First-principles data

According to r2SCAN+rVV10 with HSE06 band edges, tetragonal BaWO4(101) on a rhombohedral InSe(0001) substrate has a VBO (film relative to the substrate) of -1.08 eV and a CBO (film relative to the substrate) of 4.02 eV.